First-principles data

Formula & Symmetry & System & Theory & Result \\
\hline
tetragonal Ag$_{4}$WO$_{5}$ & I4/m & (001) biaxial strain, ε = +1% & DFT (PBEsol) & elastic strain energy 0.754 meV atom⁻¹; mean in-plane stress (negative in compression) 1.294 GPa \\
monoclinic KAuCdS$_{2}$ & P2/c & ε_[100] = -0.5%, uniaxial & hybrid DFT (HSE06) & maximum distance from S to its first-shell neighbors 2.619 angstrom; average Poisson strain 0.131 % \\
SnZrO3 & Amm2 & +1% biaxial strain in the (010) plane, other dimensions held & hybrid DFT (HSE06) & avg. NN distance r$_{NN}$ 2.049 angstrom; shortest O–X distance (X in the first shell) 2.004 angstrom; maximum distance from O to its first-shell neighbors 2.280 angstrom \\
rhombohedral Al$_{6}$MoO$_{12}$ & R$\bar{3}$ & - & DFT (r2SCAN) & average volume per atom 9.0 Å3/atom \\